1. amorphous (ZnO)$_{0.73}$(WO$_{3}$)$_{0.2}$(SiO$_{2}$)$_{0.07}$: r2SCAN (remark: a learned potential made the glass) zero-frequency dielectric constant 14.4
2. amorphous Al$_{0.55}$Si$_{0.45}$O$_{1.36}$N$_{0.24}$: r2SCAN (remark: a learned potential made the glass) zero-frequency dielectric constant 6.78
3. amorphous Ga28Ge27Se45: r2SCAN (remark: a learned potential made the glass) zero-frequency dielectric constant 16.1
4. amorphous Si57Ba25Al12B6 oxynitride with 57% N: r2SCAN (remark: a learned potential made the glass) zero-frequency dielectric constant 10.1
5. amorphous H$_{32}$N$_{31}$B$_{22}$Si$_{15}$ (2.492 g/cm3): r2SCAN (remark: a learned potential made the glass) zero-frequency dielectric constant 8.51
6. amorphous ZrO$_{2}$–TiO$_{2}$ (58 mol% ZrO$_{2}$, 42 mol% TiO$_{2}$): r2SCAN (remark: a learned potential made the glass) zero-frequency dielectric constant 31.6
7. amorphous Ge$_{20}$Si$_{6}$Te$_{34}$Se$_{40}$ (at.%): r2SCAN (remark: a learned potential made the glass) zero-frequency dielectric constant 14.9
8. amorphous Ge$_{11}$Te$_{49}$Se$_{40}$ (at.%): r2SCAN (remark: a learned potential made the glass) zero-frequency dielectric constant 19.4